DFT results

| Formula | Space group | Case | Functional | Result |
|---|---|---|---|---|
| RaBe2P2 | I4/mmm, No. 139 | - | r2SCAN | electron density of states mass 0.84 m_e; effective density of conduction states at 300 K 1.9e+19 per cm³; distance to the next conduction band 0.02 eV; hole mass 0.44 m_e; hole density of states mass 0.98 m_e; effective density of valence states at 300 K 2.5e+19 per cm³ |
| nickeline (nickel arsenide) | P6_3/mmc, No. 194 | - | r2SCAN | permittivity at 633 nm (ε1) -12; permittivity at 633 nm (ε2) 17 |
| CuCdVO4 | Cmcm, No. 63 | - | r2SCAN | mean Bader charge (Cu) 0.82 e; mean Bader charge (Cd) 1.40 e; mean Bader charge (V) 2.23 e; mean Bader charge (O) -1.11 e |
| Ba3CoO5 | I4/mcm, No. 140 | - | r²SCAN+U | mean spins with what they induce (Co) 5 μB |
| Mn5B2P | I4/mcm, No. 140 | - | r2SCAN | shear modulus 136 GPa; Young's modulus 327 GPa; Poisson ratio 0.20; density 6.84 g/cm³; hydrostatic bulk modulus 182 GPa; universal anisotropy index 0.26 |
| Gd3MgPdCd2Ga2 | Amm2, No. 38 | Mössbauer signal from 155Gd nuclei | r2SCAN | mean isomer shift against a source in SmPd3 0.39 mm/s |
| Sr2IrPd3As4 | P-4m2, No. 115 | - | r2SCAN | states at the Fermi level 0.59 per eV per atom |
| EuAu2(SO4)4 | C2/m, No. 12 | - | r2SCAN | site moments (Eu) 6.34 μB |
| Co2O(CO3)2 | C2, No. 5 | - | r²SCAN+U | electron mass (along b) 41 m_e |
| Rb2KVH6 | Fm-3m, No. 225 | - | HSE06 | theoretical least direct gap 3.16 eV |
| Cu3Zn13 | Amm2, No. 38 | - | r2SCAN | plasma frequency 8.16 eV; rms Fermi velocity 13.5 ×10⁵ m/s; resistivity times mean free path 10.3 ×10⁻¹⁶ Ω m²; lowest plasma frequency 8.00 eV; highest plasma frequency 8.30 eV; resistivity times mean free path along best axis 10.0 ×10⁻¹⁶ Ω m² |
| Mg3IrAl3Ge2 | P-62m, No. 189 | - | r2SCAN | absorption of a small sphere in water (400 to 700 nm) 11 μm²/μm³; absorption of a small sphere in water (700 to 1350 nm) 7.4 μm²/μm³ |
| Ce6Mg23Sn | Fm-3m, No. 225 | - | r2SCAN | electrons per atom (filled shells, Ce 5d) 2.8; band centre from the Fermi level (filled shells, Ce 5d) -1.21 eV; electrons per atom (filled shells, Ce 4f) 1.1; band centre from the Fermi level (filled shells, Ce 4f) -0.49 eV; electrons per atom (filled shells, Sn 5s) 1.4; band centre from the Fermi level (filled shells, Sn 5s) -6.80 eV |
| La2Ir4InSi3 | P-4m2 | - | r2SCAN | colour CIELAB (L*) 76; colour CIELAB (a*) -4; colour CIELAB (b*) 4; colour CIELAB (C*) 6 |
| Ba8Cr3N8 | C2/m, No. 12 | - | r2SCAN | elastic constant (C46) 0.1 GPa |
| Y2Rh5InAl2 | P4/mbm, No. 127 | - | r2SCAN | unscreened plasma energy of free electrons 3.53 eV; least unscreened plasma energy over polarisations 2.44 eV; lowest plasmon 13.26 eV; plasmonic quality −ε1/ε2 at 633 nm 0.26; sunlight absorbed by an opaque piece 43 %; daylight through a 10 nm film 29 % |